orthorhombic RbLa$_2$CuS$_4$ (space group Cmcm) was studied in r2SCAN+rVV10, where its hole effective mass along the a axis equals 1.3 mₑ, its c-axis hole effective mass equals 5.5 mₑ and its b-axis hole effective mass equals 24 mₑ. tetragonal Pb$_4$SnS$_5$ (space group I4/mmm) was studied in r2SCAN+rVV10, where its ab-plane hole mass equals 0.14 mₑ and its c-axis hole effective mass equals 0.23 mₑ. monoclinic Ca$_3$P$_2$F (space group C2/c) was studied in DFT-r2SCAN, where its b-axis hole effective mass equals 0.76 mₑ, its valence-band hole effective mass at an angle of 31° to the reciprocal axis a* equals 1.5 mₑ and its hole mass along an axis tilted 10° from [10$\bar{1}$] equals 7.4 mₑ. Within DFT-r2SCAN, orthorhombic Nd$_3$SbO$_7$ (space group Cmcm) is found to have a hole effective mass along the a axis of 0.82 mₑ, a b-axis hole effective mass of 3.4 mₑ and a c-axis hole effective mass of 4.3 mₑ. Within DFT-r2SCAN, K2PuO3 (space group C2/m) is found to have a b-axis hole effective mass of 1.6 mₑ and a hole mass 8° off the a-axis of 11 mₑ. Within DFT-r2SCAN, CsCrO3(OH) (space group P21/c) is found to have a hole mass 8° off the a-axis of 27 mₑ. Within DFT-r2SCAN, monoclinic Rb$_2$Bi$_2$(SeO$_3$)$_3$F$_2$ (space group Cm) is found to have a b-axis hole effective mass of 1.7 mₑ, a c-axis hole effective mass of 4.3 mₑ and a hole effective mass along a* of 15 mₑ. monoclinic Pd(NO$_3$)$_2$·2H$_2$O (space group P2$_1$/c) was studied in r2SCAN+rVV10, where its c-axis hole effective mass equals 16 mₑ and its b-axis hole effective mass equals 40 mₑ. monoclinic YAuO$_3$ (space group P2$_1$/m) was studied in DFT-r2SCAN, where its hole mass along an axis tilted 3° from [101] equals 1.1 mₑ, its b-axis hole effective mass equals 1.3 mₑ and its hole mass 28° off the a-axis equals 7.2 mₑ. triclinic La$_4$Co$_3$MnO$_{12}$ (space group P$\bar{1}$) was studied in r2SCAN+U, where its valence-band hole effective mass at an angle of 9° to the reciprocal axis a* equals 0.28 mₑ, its hole mass m$_h$ at 9° off the b-axis equals 0.48 mₑ and its m$_h$ at 2° to the (001) plane normal equals 1.9 mₑ. Within r2SCAN+rVV10, CsLaMnTe3 (cesium lanthanum manganese telluride) (space group Cmcm) is found to have a hole effective mass along the a axis of 2.0 mₑ, a b-axis hole effective mass of 2.9 mₑ and a c-axis hole effective mass of 3.9 mₑ. monoclinic KMgMnCl$_5$ (space group C2/c) was studied in r2SCAN+U+rVV10, where its hole mass along an axis tilted 11° from [101] equals 3.1 mₑ and its hole mass along an axis tilted 6° from [10$\bar{1}$] equals 11 mₑ. Within r2SCAN+U+rVV10, monoclinic CoTiI$_6$ (space group C2/m) is found to have a valence-band hole effective mass at an angle of 2° to the reciprocal axis a* of 1.1 mₑ, a b-axis hole effective mass of 1.2 mₑ and a hole effective mass at 2 degrees from the crystallographic c direction of 1.4 mₑ. Within r2SCAN+rVV10, monoclinic TlHgSbS$_3$ (space group P2$_1$/m) is found to have a hole mass along an axis tilted 15° from [101] of 0.48 mₑ, a b-axis hole effective mass of 0.62 mₑ and a valence-band hole effective mass at an angle of 23° to the reciprocal axis a* of 1.3 mₑ. orthorhombic CdBeS$_2$ (space group Pmc2$_1$) was studied in DFT-r2SCAN, where its hole effective mass along the a axis equals 0.33 mₑ, its b-axis hole effective mass equals 2.3 mₑ and its c-axis hole effective mass equals 2.4 mₑ. Within r2SCAN+U+rVV10, triclinic InSnVF$_6$ (space group P1) is found to have a hole mass along an axis tilted 14° from [01$\bar{1}$] of 2.3 mₑ, a hole mass along an axis tilted 20° from [011] of 6.1 mₑ and a hole mass 21° off the a-axis of 11 mₑ. Sr3CdPtO6 (space group R-3c) was studied in DFT-r2SCAN, where its ab-plane hole mass equals 3.4 mₑ and its c-axis hole effective mass equals 1.2 mₑ. tetragonal Sr$_4$BiSbO (space group I4mm) was studied in r2SCAN+rVV10, where its ab-plane hole mass equals 0.30 mₑ and its c-axis hole effective mass equals 2.3 mₑ. Within r2SCAN+rVV10, γ-SeO$_2$ (space group Pmc2$_1$) is found to have a c-axis hole effective mass of 3.7 mₑ, a b-axis hole effective mass of 4.5 mₑ and a hole effective mass along the a axis of 5.2 mₑ. Within r2SCAN+rVV10, C17H13NO5 (space group P-1) is found to have a hole mass m$_h$ at 2° off the b-axis of 6.4 mₑ. monoclinic C$_{14}$H$_{18}$Cl$_2$N$_2$PdS$_2$ (space group P2$_1$/c) was studied in r2SCAN+rVV10, where its effective mass of holes along c* equals 4.2 mₑ, its b-axis hole effective mass equals 7.4 mₑ and its hole effective mass along the a axis equals 10 mₑ. Within DFT-r2SCAN, monoclinic NiAsF (space group P2$_1$) is found to have a valence-band hole effective mass at an angle of 4° to the reciprocal axis a* of 0.60 mₑ, a b-axis hole effective mass of 0.91 mₑ and a hole effective mass at 4 degrees from the crystallographic c direction of 2.7 mₑ. Within DFT-r2SCAN, Eu6Mg7H26 (space group C2/m) is found to have a b-axis hole effective mass of 7.3 mₑ and a hole mass 16° off the a-axis of 32 mₑ. Ag$_{2}$As$_{2}$K$_{3}$Rb (space group Pm) was studied in r2SCAN+rVV10, where its hole mass along an axis tilted 7° from [101] equals 2.7 mₑ, its b-axis hole effective mass equals 2.9 mₑ and its hole mass along an axis tilted 8° from [10$\bar{1}$] equals 6.5 mₑ. Within r2SCAN+U, CaCoO3 (space group P-1) is found to have a hole mass m$_h$ at 18° off the b-axis of 2.9 mₑ, a m$_h$ at 10° to the (001) plane normal of 7.4 mₑ and a hole mass 15° off the a-axis of 9.7 mₑ. monoclinic KV$_5$Se$_8$ (space group Cm) was studied in DFT-r2SCAN, where its b-axis hole effective mass equals 5.1 mₑ, its m$_h$* along [10$\bar{1}$] equals 7.0 mₑ and its m$_h$ at 22° to the (001) plane normal equals 15 mₑ. Within DFT-r2SCAN, trigonal Np$_2$ONS (space group P3m1) is found to have an ab-plane hole mass of 36 mₑ. Within DFT-r2SCAN, LiAgNp2O2Te2 (space group P-4m2) is found to have an ab-plane hole mass of 3.0 mₑ and a c-axis hole effective mass of 11 mₑ. Within r2SCAN+rVV10, orthorhombic C$_6$H$_{10}$O (space group P2$_1$2$_1$2$_1$) is found to have a b-axis hole effective mass of 3.7 mₑ and a hole effective mass along the a axis of 4.0 mₑ. KRuIO6 (space group P312) was studied in DFT-r2SCAN, where its ab-plane hole mass equals 1.0 mₑ and its c-axis hole effective mass equals 26 mₑ. orthorhombic Li$_2$MgGeSe$_4$ (space group Pmn2$_1$) was studied in DFT-r2SCAN, where its hole effective mass along the a axis equals 0.51 mₑ, its c-axis hole effective mass equals 3.3 mₑ and its b-axis hole effective mass equals 7.5 mₑ. monoclinic K$_2$CdP$_2$O$_6$ (space group C2/m) was studied in DFT-r2SCAN, where its c-axis hole effective mass equals 0.51 mₑ, its b-axis hole effective mass equals 1.3 mₑ and its hole effective mass along a* equals 15 mₑ.